| compound | case | method | mean length of the Sn–O bonds to the ligand's phosphoryl donors [angstrom] | mean Sn–O(hydroxido) bond length [angstrom] | mean Sn–O(water) bond distance [angstrom] | number of H-bonds donated by the solute to the outer waters | n_HB accepted from outer-shell waters |
|---|---|---|---|---|---|---|---|
| aqueous [Sn(C2H6O7P2)(OH)2(H2O)2] | octahedral, singlet, ligand bound by 2 phosphoryl O, protonated at alcohol O and phosphoryl O ×2; ligand, in any protonation state: 1-hydroxyethane-1,1-diphosphonate | B3LYP-D4/C-PCM with 12 explicit outer waters | 2.096 | 2.040 | 2.131 | 5 | 7 |